ordered In₀.₇₅Al₀.₂₅As (P-43m), Li dopant on an Al site, an ordered alloy by DD-RSH-CAM → nearest-neighbour Li–As distance, charge state -2 2.44 Å, displacement of Li from the lattice site in charge state -2 0.02 Å